Calculated properties

Calculations on InNi₂Sb (space group #187) with BLYP yield a volume per atom of 18.8 Å^3/atom.
With PBEsol, we obtain for ZrNbAl4 (space group F-43m) a ΔE_f of -0.41 eV per atom.
Calculations on IrPTe (space group #198) with TASK yield a harmonic mean of the directional hole effective masses of 0.333 m0.
With TM, we obtain for Pd2In3 (space group P-3m1) (-0.8% biaxial strain in the (0001) plane) a volume per atom of 19.5 Å^3/atom.
Calculations on Bi₂Sb₄O₈S (space group #2) with HSE06 yield a computed band gap E_g of 2.38 eV.
Calculations on Sc₆O (space group #162) (uniaxial [0001] strain of -4.5%) with r²SCAN yield a volume per atom of 20.5 Å^3/atom.
Calculations on Ga₂Al₅P₄Bi₃ (space group #160) with PBEsol yield a ΔE_f of -0.15 eV per atom.
Calculations on MgHg3Zn2S2Se4 (space group P1) with evGW0@PBEsol yield a computed band gap E_g of 0.92 eV.
With HSE06, we obtain for CuRhTa₂ (space group #123) a volume per atom of 15.3 Å^3/atom.
Calculations on Ge3Ga3Sb3SeS2 (space group P31m) with r2SCAN+D3(BJ) yield a volume per atom of 26.3 Å^3/atom.
With HSEsol, we obtain for ordered Sn₀.₂Si₀.₈C (space group #82) a computed band gap E_g of 2.42 eV.
With PET-OMat-S (machine-learned potential), we obtain for YIn₂Sc₂N₅ (space group #12) a volume per atom of 12.8 Å^3/atom.